Calculated properties

Within rev-vdW-DF2, an ordered monolayer of the sulfonic acid C8H18O3S (R-SO3H → RSO3* + ½ H2, R = octyl) on bare W(110) (4.04 molecules per nm², 2 per cell) (remark: this kind of calculation missed its lab check) is found to have an adlayer thickness from the outermost atom of the uncoated surface to that of the adsorbates, disregarding hydrogen of 10.6 Å.